Calculations on Al2HfO5 in P2/m with DFT (r2SCAN) yield a total (electronic + ionic) dielectric constant of 9.2.

Calculations on LiAlI4 in Pmn21 with r²SCAN+rVV10 yield a formation energy per atom of -0.94 eV/atom.